First-principles data

formula, space group, system, functional, result
trigonal NiCo₂Sn₂, P3m1, -, HSE, lowest optical phonon at the zone centre (negative if imaginary) 83.90 cm⁻¹
orthorhombic Sr₂TaNO₃, Cmcm, -3.6% biaxial strain parallel to (010), r2SCAN+rVV10, "energy relative to the unstrained cell 35.67 meV/atom; mean in-plane stress, positive in tension -11.36 GPa"